Task: estimate the r2SCAN with semicore states result for an O atom (bonded to 1 Ga and 2 Zn at 1.89 to 1.95 Å) in non-crystalline Ga-Zn oxide of metal composition Ga:Zn = 5:1 (sample 3, generated by quenching, no defect introduced) (remark: such values missed their lab check; a learned potential made the glass).
Answer: C_Q(¹⁷O) 3.35 MHz

Task: estimate the LAK on r2SCAN geometries result for an O atom (bonded to 2 In and 1 Zn; to 3 In and 1 Zn without the defect; 2.85 Å from the defect) at an O vacancy holding one H (charge -1; as H on metal; the missing O was bonded to 3 In and 1 Ga; nearest metals Ga at 1.6 Å, In at 1.8 Å, In at 2.3 Å, In at 2.7 Å and In at 3.4 Å) in a-In–Ga–Zn–O with cation ratio In:Ga:Zn = 3:1:1 (remark: such values missed their lab check; a learned potential made the glass; metals trap two of the electrons, and in HSE06 such forms are almost never as stable as charge +1).
Answer: C_Q(¹⁷O) 3.72 MHz